orthorhombic Cu3FeSe4 [No. 31] was studied in r2SCAN meta-GGA, where its site moments (Fe) equals 3.34 μB.
Within r2SCAN+rVV10 shifted to the HSE06 gap, orthorhombic SrCaMgP2 [No. 36] is found to have a refractive index at long wavelengths of 2.66, an electronic permittivity of 7.09, a refractive index at 589 nm of 3.02, a birefringence at long wavelengths of 0.015, a birefringence at 589 nm of 0.003 and an onset of direct absorption at 1 per μm of 2.27 eV.
trigonal Rb3Ag2CeCl9 [No. 164] was studied in r2SCAN+rVV10, where its volume equals 29.5 Å³/atom.
tetragonal K3P7 [No. 76] was studied in r2SCAN+rVV10, where its electrons per atom (filled shells, K 3p) equals 6.0, its band centre from the valence band top (filled shells, K 3p) equals -13.81 eV, its electrons per atom (filled shells, P 3p) equals 3.6 and its band centre from the valence band top (filled shells, P 3p) equals -2.82 eV.
Within r2SCAN meta-GGA, orthorhombic MgRhZn4 [No. 51] is found to have a field gradient Vzz (Mg) of -1.01 ×10²¹ V/m², a field gradient's asymmetry (Mg) of 0.56, a quadrupole coupling size (Mg) of 4.87 MHz, a highest NQR line (Mg) of 1.38 MHz, a field gradient Vzz (Rh) of 2.18 ×10²¹ V/m² and a field gradient's asymmetry (Rh) of 0.03.
monoclinic Ca2Pt2In3Ge [No. 8] was studied in r2SCAN meta-GGA, where its nearest neighbours (Pt–Ge) equals 2.62 Å, its nearest neighbours (Pt–In) equals 2.74 Å and its nearest neighbours (Ca–Pt) equals 2.95 Å.
Within r2SCAN meta-GGA, orthorhombic TiV5Ru6 [No. 71] is found to have a mean Bader basin volume (Ti) of 8.6 Å³, a mean Bader basin volume (V) of 9.4 Å³ and a mean Bader basin volume (Ru) of 17.9 Å³.
Within r2SCAN+rVV10, monoclinic Nb2SeBr3 [No. 12] is found to have a nearest neighbours (Nb–Se) of 2.55 Å and a nearest neighbours (Nb–Br) of 2.62 Å.
tetragonal Ti2Pt2AlSb [No. 122] was studied in r2SCAN meta-GGA, where its quadrupole coupling size (Al) equals 0.678 MHz, its highest NQR line (Al) equals 0.203 MHz, its field gradient Vzz (Sb) equals 0.95 ×10²¹ V/m², its field gradient's asymmetry (Sb) equals 0.00, its quadrupole coupling size (Sb) equals 12.4 MHz and its highest NQR line (Sb) equals 3.73 MHz.
Gd2GeO4(CO3) [P-1] was studied in r2SCAN meta-GGA, where its volume equals 12.3 Å³/atom.
Within r2SCAN meta-GGA, MgHfZr6 [P4/mmm] is found to have a unscreened plasma energy of free electrons of 3.34 eV, a least unscreened plasma energy over polarisations of 2.72 eV, a lowest plasmon of 7.74 eV, a plasmonic quality −ε1/ε2 at 633 nm of 0.39, a sunlight absorbed by an opaque piece of 36 % and a daylight through a 10 nm film of 23 %.
orthorhombic YOsB4 [No. 55] was studied in r2SCAN meta-GGA, where its wavelength (dip in reflectance) equals 710 nm and its reflectance (dip in reflectance) equals 37 %.